Simulation summary

DFT-LDA run on perovskite BaTiO3 with 1 Y for Ba and 1 Al for Ti in 8 formula units, one quasi-random cell, stress-free (remark: not checked against measurements) finished: energy relative to 0.875 perovskite BaTiO3 + 0.125 perovskite YAlO3 = 180.3 meV per formula unit